First-principles data

Mn3Ru [Pm-3m] was studied in GAM (remark: doubtful: a missing or small moment may come from starting with too little spin, or none), where its cell volume per atom equals 11 Å³/atom.